{"formula": "one adsorbed Ir atom on an Nb(100) substrate", "xc": "r2SCAN+rVV10", "shortest distance to an Nb atom at the most stable adsorption site [Å]": 2.59, "Δz from the clean surface's topmost atom, at the most stable binding site [Å]": 1.46, "Bader charge in the ground-state adsorption site [e]": -1.35, "abs(ms) of the adatom from Hirshfeld partitioning, lowest-energy adsorption site [Bohr magnetons]": 0.36}